clean GaAs(001)(2×4)-β2, reaction Zn(CH3)2(g) → ZnCH3* + CH3* (dissociative adsorption) at the two atoms of one dimer (bare As and bare As), for a top dimer in a 2.55 nm² periodic cell
functional: r2SCAN+rVV10
transition-state interatomic distance of the Zn–As bond made in the reaction: 2.40 angstrom
transition-state interatomic distance of the C–As bond made in the reaction: 2.31 angstrom
d(Zn–C) at the TS (bond cleaved): 2.29 angstrom
lower bound on the size of the imaginary frequency along the reaction coordinate at the TS: 178 cm-1

dissociation of adsorbed CH₃CH₂CH into CH₃CH₂C* and H* on Si-terminated Mo₃Si(110)
functional: harmonic transition-state theory on rev-vdW-DF2
remark: this method missed its lab check on barriers
decadic logarithm of the forward rate coefficient in s⁻¹ at 200 °C: 9.9
decadic logarithm of the forward rate coefficient in s⁻¹ at 300 °C: 10.4
decadic logarithm of the forward rate coefficient in s⁻¹ at 400 °C: 10.8
log10 of the site-normalized backward rate constant in s⁻¹ at unit coverages, 300 °C: 11.5

gaseous HCl, name: hydrogen chloride
functional: B2GP-PLYP-D3(BJ)//ωB97X-D3(BJ)
remark: not checked against measurements
adiabatic ionization energy: 12.58 eV

H2O adsorbed on bare amorphous Al2O3, coverage 0.90 per nm², intact
functional: r2SCAN+rVV10
remark: one small patch, and a learned potential made the glass; at best metastable, as a reacted form is lower in r2SCAN+rVV10
shortest bond length between an O atom of the adsorbate and an Al atom of the surface: 1.99 angstrom
H-bond distance (shortest), adsorbate O-H donor, H···O acceptor: 2.08 angstrom
maximum change in O–H bond length upon adsorption: 0.021 angstrom

gaseous BBr3, name: boron tribromide
functional: ωB97X-D3(BJ)
B–Br distance (center to ligand): 1.892 angstrom
Br-B-Br bond angle: 120 deg

gas-phase dissociative ionization e⁻ + Mo(EtCp)(CO) → Mo(CO) + EtCp⁺ + 2 e⁻
functional: B2GP-PLYP-D3(BJ)//ωB97X-D3(BJ)
remark: not checked against measurements; spin-contaminated; a ground state's spin is unsure
reaction threshold energy from thermochemistry at 0 K: 12.41 eV

HCl adsorbed on Si-terminated TaSi2(10-12)
functional: detailed balance with unit sticking on rev-vdW-DF2
remark: this method missed its lab check on binding energies
log10(k_des/s⁻¹) at 200 °C: 11.7
log10(k_des/s⁻¹) at 300 °C: 12.0
log10(k_des/s⁻¹) at 400 °C: 12.2

CuAl₂ (I4/mcm, #140), freestanding 3.96 nm thick membrane with (110) surface orientation, made, 37 atomic layers, symmetric Al termination, as-cut d12 = 1.35 Å to the subsurface Al layer
functional: PBEsol on rescaled r2SCAN geometries
remark: not checked against measurements
per-atom excess energy E_exc vs. bulk (0 K, extra atoms vs. Al metal): 0.054 eV atom⁻¹
excess energy per unit nominal surface area at 0 K with metallic aluminum as the reference for surplus atoms: 1.18 J m⁻²

Zn at the Σ5 (210)[001] symmetric tilt grain boundary in fcc Rh, substituting for Rh, 6.19 solute atoms per nm²
functional: r2SCAN + Landauer transport
remark: this method missed its lab check on pure metals' clean boundaries; may not be converged
excess specific resistance relative to the clean boundary: 0.401 fΩ m²
RA product: 0.710 fΩ m²
average reflection probability R: 62.6 %
Landauer–Büttiker conductance per unit area: 0.8817 ×10¹⁵ S/m²

interstitial H in amorphous In-Ga-Zn oxide (In:Ga:Zn = 2:1:2), charge +1, as a hydroxyl whose O is bonded to In at 2.21 Å, In at 2.32 Å, In at 2.34 Å, with the next O 1.82 Å from H
functional: r2SCAN
remark: a learned potential made the glass; this method's wavenumbers just missed their lab check
ν_O-H (harmonic): 3203 cm-1
O-H bond length: 0.993 angstrom
net charge on H by Bader partitioning: 0.60 e

AlN(0001) with 0.75 ML NH₂ and 0.25 ML NH₃ together capping every top Al atom, C atom (in C2H3O2, which has no bond to the surface; bonded to 3 H and C) of reacted acetic acid (split into C2H3O2 (with no bond to the surface) and H (on N)), 1.00 nm⁻² coverage
functional: r2SCAN on r2SCAN+rVV10 geometries
remark: the slab has an unscreened polarization field; other products may be lower
atoms-in-molecules (AIM) charge on C in the ground state: 0.00 e
net Bader charge of the core-ionized carbon atom, core-hole charge included: -1.10 e
Bader electrons gained by the adsorbate upon core-hole creation (overestimates the charge transfer): 0.09

metal/barrier/metal stack of fcc Ir(111), 4 atomic planes of NaCl-structure TiN(001), and fcc Ir(111), films in order from the bottom, supercell of 16/11/16 surface cells, strained ≤ 2.4% to match, close-packed rows of each film at 4° then 4° to those of the film below, no misorientation between the two leads
functional: r2SCAN
remark: an idealized interface; a lower structure may exist
upper-interface interlayer spacing, TiN–Ir: 1.93 angstrom
shortest N-Ir distance across the top TiN/Ir interface: 2.00 angstrom
shortest Ti-Ir distance across the top TiN/Ir interface: 2.66 angstrom